Cu₂CdSiSe₃S (space group Cm)
functional: r²SCAN
computed Eg^dir: 0.92 eV

KTl2SbI6 (space group R3)
functional: r2SCAN+rVV10
closest Sb–I contact distance: 3.02 angstrom
closest K–I contact distance: 3.37 angstrom
closest Tl–I contact distance: 3.47 angstrom